Computed values

When non-crystalline ZrO2-Nb2O5-Ta2O5 (molar ratio 74.2:14.5:11.3) is calculated with r²SCAN+rVV10 (remark: a learned potential made the glass), the mass density is 5.693 g cm⁻³, the Young modulus is 116 GPa, the cation coordination number (mean) is 6.17, the average distance between bonded atoms is 2.072 angstrom and the E_form is -3.34 eV per atom.

We ran DFT-r2SCAN on amorphous Fe76B16Co8 (remark: a learned potential made the glass) and found that its mass density is 7.496 g cm⁻³, its CN_avg is 12.3, its average distance between bonded atoms is 2.493 angstrom and its E_form is 0.0428 eV per atom.

When non-crystalline ZrO2-doped SiO2 (5 mol% ZrO2) is calculated with r²SCAN+rVV10 (remark: a learned potential made the glass), the mass density is 2.352 g cm⁻³, the Young modulus is 66.4 GPa, the cation coordination number (mean) is 4.04, the average distance between bonded atoms is 1.644 angstrom and the E_form is -2.98 eV per atom.

When amorphous Al50La36Si14 oxide is calculated with a learned potential, the mass density is 4.262 g cm⁻³, the number density (ρN) is 71.30 atoms/nm³ and the mean coordination number (CN) of cations is 5.221.

We ran DFT-r2SCAN on a-Mo61Ti26Al13 (remark: a learned potential made the glass) and found that its mass density is 7.668 g cm⁻³, its CN_avg is 12.7, its average distance between bonded atoms is 2.872 angstrom and its E_form is 0.0920 eV per atom.

We ran DFT-r2SCAN on amorphous Ca70Ti20B10 (remark: a learned potential made the glass) and found that its mass density is 1.867 g cm⁻³, its CN_avg is 11.9, its average distance between bonded atoms is 3.571 angstrom and its E_form is 0.102 eV per atom.

We ran r²SCAN+rVV10 on non-crystalline Hf0.71La0.29O0.85N0.67 (remark: a learned potential made the glass) and found that its mass density is 8.696 g cm⁻³, its Young modulus is 120 GPa, its cation coordination number (mean) is 5.98, its average distance between bonded atoms is 2.258 angstrom and its E_form is -2.81 eV per atom.

We ran r²SCAN+rVV10 on non-crystalline Ta2O5-La2O3 (molar ratio 62:38) (remark: a learned potential made the glass) and found that its mass density is 7.424 g cm⁻³, its Young modulus is 88.9 GPa, its cation coordination number (mean) is 6.48, its average distance between bonded atoms is 2.205 angstrom and its E_form is -3.35 eV per atom.

When non-crystalline PbO-TiO2-Bi2O3 (molar ratio 51.5:45.4:3.1) is calculated with r²SCAN+rVV10 (remark: a learned potential made the glass), the mass density is 6.766 g cm⁻³, the Young modulus is 49.7 GPa, the cation coordination number (mean) is 5.24, the average distance between bonded atoms is 2.218 angstrom and the E_form is -2.37 eV per atom.

When non-crystalline ZnO-SiO2-WO3-GeO2 (molar ratio 50:20:20:10) is calculated with r²SCAN+rVV10 (remark: a learned potential made the glass), the mass density is 5.007 g cm⁻³, the Young modulus is 61.8 GPa, the cation coordination number (mean) is 4.37, the average distance between bonded atoms is 1.861 angstrom and the E_form is -2.11 eV per atom.

We ran a learned potential on non-crystalline Si0.595Al0.405O1.26N0.36 and found that its mass density is 2.677 g cm⁻³, its number density (ρN) is 79.91 atoms/nm³ and its mean coordination number (CN) of cations is 4.106.

When non-crystalline Ge36Se35Te29 is calculated with r²SCAN+rVV10 (remark: a learned potential made the glass), the mass density is 4.865 g cm⁻³, the Young modulus is 21.4 GPa, the CN_avg is 2.71, the average distance between bonded atoms is 2.508 angstrom and the E_form is -0.0825 eV per atom.

When non-crystalline Si0.5Al0.4B0.1O1.03N0.48 is calculated with r²SCAN+rVV10 (remark: a learned potential made the glass), the mass density is 2.772 g cm⁻³, the Young modulus is 142 GPa, the cation coordination number (mean) is 4.00, the average distance between bonded atoms is 1.723 angstrom and the E_form is -2.34 eV per atom.

When non-crystalline Si0.62Y0.22Al0.16O1.21N0.4 is calculated with r²SCAN+rVV10 (remark: a learned potential made the glass), the mass density is 3.313 g cm⁻³, the Young modulus is 116 GPa, the cation coordination number (mean) is 4.53, the average distance between bonded atoms is 1.893 angstrom and the E_form is -2.69 eV per atom.

When non-crystalline Ta2O5-TiO2-Nb2O5-TeO2 (molar ratio 7.8:12.3:3.9:76) is calculated with r²SCAN+rVV10 (remark: a learned potential made the glass), the mass density is 5.556 g cm⁻³, the Young modulus is 55.4 GPa, the cation coordination number (mean) is 4.55, the average distance between bonded atoms is 1.953 angstrom and the E_form is -1.78 eV per atom.

When non-crystalline S42Ge40As18 is calculated with a learned potential, the mass density is 3.702 g cm⁻³, the number density (ρN) is 39.81 atoms/nm³ and the ⟨CN⟩ is 2.946.